r²SCAN run on Ta3HfGdC5 [R3m] finished: net moment = 0.00 μB per atom
r²SCAN run on Be11Ni6Sc2 [R-3m] finished: net moment = 0.00 μB per atom
r2SCAN+rVV10 run on AgAuTe2 [P-3m1] finished: net moment = 0.00 μB per atom
r2SCAN+U run on ReNi3Li3O8 [R-3m] finished: net moment = 0.00 μB per atom
r²SCAN run on KFe2S3 [Cmcm] finished: net moment = 0.00 μB per atom
r2SCAN+rVV10 run on NaSbO2 [C2/c] finished: net moment = 0.00 μB per atom
r²SCAN run on Ni4LuP2 [P42/mnm] finished: net moment = 0.00 μB per atom
r2SCAN+D4 run on (POCl3)2(Cl2) [P-1] finished: net moment = 0.00 μB per atom
r²SCAN run on SmHS2 [P21/m] (remark: 4f moments left out) finished: net moment = 0.00 μB per atom
r2SCAN+U run on Fe8Co3O16 [P2] finished: net moment = 0.19 μB per atom
HSEsol run on Na2AuSb [Cmcm] finished: net moment = 0.00 μB per atom
r2SCAN+rVV10 run on EuO2H [R3m] (remark: the magnetic order is undecided) finished: net moment = 1.50 μB per atom